First-principles data

compound  symmetry  system  theory  remark  result
YTi2Ir2  No. 69  -  DFT-LDA  -  density of states within about 0.4 eV of the Fermi level 0.858 states/eV per atom
La6Al3ZnCd2  No. 65  -  r2SCAN+D4+SOC  -  density of states within about 0.4 eV of the Fermi level 0.726 states/eV per atom; energy of mixing from La2AlCd and La2AlZn in the P4/mmm structure 6.091 meV/atom
Co2Pt3Cu  No. 123  -  r²SCAN  -  density of states within about 0.4 eV of the Fermi level 0.733 states/eV per atom; spin polarisation near the Fermi level -51.85 %; largest spin moment on one atom 2.200 μB
ReMo2S3Se2Te  No. 8  -  rVV10  -  density of states within about 0.4 eV of the Fermi level 0.585 states/eV per atom; shear modulus (Hill average) 23.24 GPa; Young's modulus (Hill average) 58.20 GPa; highest zone-centre vibration of the computed cell 373.6 cm⁻¹; Poisson's ratio (Hill average) 0.252
Co2RhNi3Cd6  No. 71  -  HSE  -  density of states within about 0.4 eV of the Fermi level 0.338 states/eV per atom; spin polarisation near the Fermi level -5.23 %; largest spin moment on one atom 1.973 μB
Sr2Ru4Ge2AsP  No. 38  -  HSE  -  density of states within about 0.4 eV of the Fermi level 0.330 states/eV per atom; shear modulus (Hill average) 69.15 GPa; Young's modulus (Hill average) 163.8 GPa; highest zone-centre vibration of the computed cell 394.1 cm⁻¹; energy of mixing from SrRu2GeP and SrRu2GeAs in the I4mm structure -1.863 meV/atom; Poisson's ratio (Hill average) 0.185
NiCu2  Cmcm  on the lattice of TiCu2  HSE  -  density of states within about 0.4 eV of the Fermi level 0.346 states/eV per atom; highest zone-centre vibration of the computed cell 167.7 cm⁻¹
HfZr5Ga3N3  Cm  -  DFT-LDA  -  density of states within about 0.4 eV of the Fermi level 0.387 states/eV per atom
ScZrCo2  Cmmm  -  r2SCAN+rVV10  -  density of states within about 0.4 eV of the Fermi level 0.418 states/eV per atom; spin polarisation near the Fermi level 45.85 %; largest spin moment on one atom 1.281 μB
GeP2  No. 205  -  DFT-LDA  -  density of states within about 0.4 eV of the Fermi level 0.236 states/eV per atom
CaCdCu4O6  No. 25  under biaxial strain of -1.5% in the (100) plane  PBEsol+D3(BJ)  -  density of states within about 0.4 eV of the Fermi level 0.292 states/eV per atom
FeCoS2  No. 115  -  HSE06+D3(BJ)  -  density of states within about 0.4 eV of the Fermi level 0.260 states/eV per atom; highest zone-centre vibration of the computed cell 455.4 cm⁻¹; energy of mixing from FeS and CoS in the P4/nmm structure -18.29 meV/atom
Au6TeSe6  No. 166  -  GGA-PBEsol  -  density of states within about 0.4 eV of the Fermi level 0.443 states/eV per atom
SnHfGe2  No. 156  -  AM05  -  density of states within about 0.4 eV of the Fermi level 0.266 states/eV per atom
V3PdCu  No. 42  -  GGA-PBEsol  doubtful: it relaxed to a cell whose proportions differ from the given one's by over 8%  density of states within about 0.4 eV of the Fermi level 0.909 states/eV per atom
Ta3NbHf2C6  P3m1  -  HSE  -  density of states within about 0.4 eV of the Fermi level 0.234 states/eV per atom
Y6P3TeS2  No. 12  -  r²SCAN  -  density of states within about 0.4 eV of the Fermi level 0.327 states/eV per atom; highest zone-centre vibration of the computed cell 346.8 cm⁻¹; energy of mixing from Y2PTe and Y2PS in the R-3m structure 33.28 meV/atom
Ta2Nb2Pt  No. 8  -  optB88-vdW  -  density of states within about 0.4 eV of the Fermi level 0.870 states/eV per atom
TaNb3Pd8  No. 12  -  revTPSS  -  density of states within about 0.4 eV of the Fermi level 0.633 states/eV per atom
Ti2TaMo3  No. 6  -  HSE  -  density of states within about 0.4 eV of the Fermi level 0.650 states/eV per atom
SrLa3Al8  No. 156  -  HSEsol  -  density of states within about 0.4 eV of the Fermi level 0.510 states/eV per atom
HfMoN2  No. 174  -  r2SCAN-L  -  density of states within about 0.4 eV of the Fermi level 0.213 states/eV per atom
TiZr2N3  No. 194  -  TM  -  density of states within about 0.4 eV of the Fermi level 0.491 states/eV per atom
MnCu  No. 123  -  DFT-LDA  -  density of states within about 0.4 eV of the Fermi level 0.767 states/eV per atom; largest spin moment on one atom 3.109 μB
Mg4Pt3AuGa2  No. 5  -  r2SCAN+SOC  -  density of states within about 0.4 eV of the Fermi level 0.300 states/eV per atom
PdPtAu2Cu2In2  No. 21  -  WC  -  density of states within about 0.4 eV of the Fermi level 0.327 states/eV per atom
TaNb2Ag6In3  No. 65  -  r²SCAN  -  density of states within about 0.4 eV of the Fermi level 0.542 states/eV per atom
La4Pd3O8  No. 139  -  GGA-PBEsol  -  density of states within about 0.4 eV of the Fermi level 0.152 states/eV per atom; shear modulus (Hill average) 37.57 GPa; Young's modulus (Hill average) 103.7 GPa; elastic constant C11 321.9 GPa; elastic constant C12 138.0 GPa; elastic constant C13 61.31 GPa
La2YFe2RuSi6  No. 12  -  SG4  -  density of states within about 0.4 eV of the Fermi level 0.688 states/eV per atom; energy of mixing from La2YFe3Si6 and La2YRu3Si6 in the C2/m structure 0.842 meV/atom
Hf3Au6Zn2Ga  Immm  on the lattice of Hf3Rh6Zn2Ga  vdW-DF-cx  -  density of states within about 0.4 eV of the Fermi level 0.284 states/eV per atom
L10 CdPt  -  -  HSE  -  density of states within about 0.4 eV of the Fermi level 0.205 states/eV per atom; highest zone-centre vibration of the computed cell 167.5 cm⁻¹
Mg2Hg4TeSSe4  No. 12  -  DFT-LDA  doubtful: the cell isn't fully relaxed  density of states within about 0.4 eV of the Fermi level 0.331 states/eV per atom